Calculated properties

[revTPSS] trigonal InSbSSe2 (P3m1), 2D sheet, 2-layer: average electron effective mass = 0.19 m₀
[HISS] V2OF4 (C2/c): average electron effective mass = 4.57 m₀
[r2SCAN] tetragonal AgBSe2 (I-42d): average electron effective mass = 0.22 m₀
[rev-vdW-DF2] monoclinic Ge3As2P (C2/m) (remark: doubtful: the gap is so narrow that the bands may be inverted): average electron effective mass = 0.14 m₀
[PBEsol] monoclinic ordered InTa0.5Nb0.5O4 (P2): average electron effective mass = 1.14 m₀
[PBEsol] triclinic NbV3O10 (P1) (remark: doubtful): average electron effective mass = 1.92 m₀
[rev-vdW-DF2] tetragonal LaOAt (P4/nmm): average electron effective mass = 0.94 m₀
[LDA] Pb6Se2SBr6 (C2/m): average electron effective mass = 0.26 m₀
[WC] rhombohedral germanium selenide (GeSe) (R-3m), 2D sheet, 1L: average electron effective mass = 0.30 m₀
[HISS] orthorhombic InBiO4 (Cmmm): average electron effective mass = 0.18 m₀
[HSE06] triclinic CrGe2F6 (P-1), 2D sheet, 1L: average electron effective mass = 1.64 m₀
[TASK] triclinic MgGa2SeSTe2 (P1) (remark: doubtful): average electron effective mass = 0.60 m₀
[r2SCAN] Y6Ga2Se9S3 (P1) (remark: doubtful): average electron effective mass = 0.75 m₀
[r2SCAN] monoclinic ordered Ba2PdTe0.25S0.75 (C2/m): average electron effective mass = 0.55 m₀
[r2SCAN] orthorhombic ordered Ba1.5Sr0.5SnO4 (Amm2): average electron effective mass = 0.39 m₀
[HSE06] Ge2Sn2Se3Te (Amm2): average electron effective mass = 0.23 m₀